With PBE0-D3(BJ)//ωB97X-D3(BJ), we obtain for the gas-phase dissociative electron attachment e⁻ + Mo(NH2)4 → Mo(NH2)3⁻ + NH2 (remark: not checked against measurements) a thermodynamic threshold energy at 0 K of 2.66 eV.